Cl adsorbed on clean GaN(10-10), coverage 12.2 nm⁻², cell area 0.99 nm²
functional: r2SCAN+rVV10
remark: a rebuilt layer, which a real surface needn't reach; from a provisional projection
initial mean ICOHP of the Ga–N back bonds that survive modification, for surface Ga that ends up lifted and bonded to 2 added Cl: -6.55 eV
bond-averaged ICOHP after modification between a lifted surface Ga bound to 2 added Cl and the N neighbours to which it is still back-bonded: -5.56 eV

restructured clean β-Si3N4(0001) after a surface uptake of 4.7 HF nm⁻², cell area 1.50 nm²
functional: r2SCAN+rVV10
remark: a rebuilt layer, which a real surface needn't reach; from a provisional projection
mean ICOHP of the intact Si–N back bonds before modification, for surface Si bonded to 1 F of the added atoms: -8.42 eV
mean ICOHP of the intact Si–N back bonds after modification, for surface Si bonded to 1 added F: -8.31 eV

initially bare ZrN(100), after replacing 7.2 N per nm² by O, 0.84 nm² cell
functional: r2SCAN+rVV10
remark: from a provisional projection
mean ICOHP of the intact Zr–N back bonds before modification, for surface Zr bonded to 1 O of the added atoms: -3.19 eV
mean ICOHP of the intact Zr–N back bonds after modification, for surface Zr bonded to 1 added O: -3.26 eV